| Crystal | Space group | Method | Result |
|---|---|---|---|
| RuTlCs₂I₆ | R3̄ | HSE06 | calculated minimum direct band gap 1.78 eV |
| PdHgTl₂Cl₆ | C2/m | r²SCAN+rVV10 shifted to the HSE06 gap | index of refraction for b-polarized light (589 nm) 2.13; 589 nm refractive index for polarization 17° off the c-axis 2.18; index of refraction at 11° to the a-axis for a wavelength of 589 nm 2.22 |
| SrAgAu2Ge | Imm2 | r²SCAN | volume 22.2 Å³/atom |
| CrTlCl₃ | Pnma | r²SCAN+U+rVV10 | volume 24.3 Å³/atom |